Within HSE06 hybrid DFT, an O vacancy near the interface of amorphous HfO2 on amorphous InGaZnO4 (5.2 Å into the amorphous InGaZnO4 from interface 2, at a site bonded to 1 Ga + 2 In) (remark: one site in one model; a metastable level; the glass itself may hold the carrier; includes a wider rearrangement of the stack; not converged with the cell's size; this method missed its lab check; includes rebonding) is found to have a vertical level above valence band of amorphous InGaZnO4 (charge +1 to 0) of 3.22 eV, a relaxation energy after the vertical transition (charge +1 to 0) of 1.33 eV, a vertical level above valence band of amorphous InGaZnO4 (charge 0 to +1) of 0.56 eV, a relaxation energy after the vertical transition (charge 0 to +1) of 1.33 eV and a mass-weighted displacement ΔQ between the charge states (+1/0) of 18.2 amu^½ Å. a 5-atom Co cluster on bare RuO2(110) (lowest flat-lying form) was studied in GGA-PBEsol (remark: the slab's magnetism may be an artefact), where its shortest Co-Co distance within the cluster equals 2.27 Å, its shortest distance to a surface O atom equals 1.84 Å, its net Bader charge on the cluster equals 2.34 e, its net Hirshfeld spin moment on the cluster equals 9.9 μB and its adhesion energy against the free cluster frozen in this shape (positive if bound) equals 11.01 eV. A PKA on the N sublattice of N4 Si3 (β phase of Si₃N₄, site on a 3-fold axis coordinated by 3 Si, 182 atoms, T = 0 K, one 17.2 eV recoil event about 3° from the direction opposite one bonded neighbor, at 58° to a bond vector from the site and 92° to the c-axis, aimed 1.2 Å wide of the N atom 2.5 Å ahead) was studied in RPBE on r2SCAN geometries (remark: not checked against measurements), where its energy stored in the relaxed damage equals 7.79 eV. Within transition-state theory on optB88-vdW//r2SCAN+rVV10, the reaction [C2H3O2]* + HfCp(OMe)3 → OMe* + [C2H3O2]Hf(C5H5)(OMe)2 (HfCp(OMe)3 = (cyclopentadienyl)trimethoxohafnium) at a full inhibitor layer of acetic acid (bound by AcOH + OH* → C2H3O2* + H2O; 3.4 per nm²) on amorphous SiO₂ with 4.1 OH/nm² (lateral cell area 1.45 nm², under 10 Pa of gas) (remark: not checked against measurements; one patch of a glass that a learned potential made; the slab has a lower form; with estimated vibrations) is found to have a log10 of the net rate per site in s⁻¹, ignoring competing reactions (150 °C) of -3.7, a log10 of the net rate per site in s⁻¹, ignoring competing reactions (250 °C) of -4.0 and a log10 of the net rate per site in s⁻¹, ignoring competing reactions (350 °C) of -4.2. Within r2SCAN meta-GGA, HfO₂:Si (Pca2₁, Si on 6.25% of cation sites) ((001) thin film, in-plane biaxial strain -3%, one Hf₃₀Si₂O₆₄ quasirandom supercell, homogeneous ferroelectric switching along the polar/spacer layer-exchange path) (remark: not checked against measurements) is found to have a switching barrier of 89.3 meV per formula unit, an energy of the reversed state relative to the start, with the dopants left in place of 0.0 meV per formula unit and a spontaneous polarization (half the charge switched along c) of 54.9 μC/cm². Within ωB97M-V//ωB97X-D3(BJ), gaseous MoOBr (name: bromooxomolybdenum) is found to have a change in the cation's energy on relaxing from the neutral's geometry of -0.19 eV. Zn at a Σ = 13 (320)[001] symmetric tilt GB in face-centred cubic Cu (0.69 nm² per solute atom) was studied in GGA-PBEsol (remark: only its sign in r2SCAN was checked against measurements), where its Rice-Wang change in the work of separation per solute atom (negative if embrittling) (solute at its most stable site on either fracture surface) equals -0.16 eV. an additional hafnium atom in the amorphous Ti₃₇Al₂₇C₃₆ matrix (seeded in the largest open-volume sites and relaxed, site-averaged) was studied in PBEsol on r2SCAN geometries (remark: not checked against measurements; a learned potential made the glass), where its solution energy (against bulk Hf) equals -0.43 eV.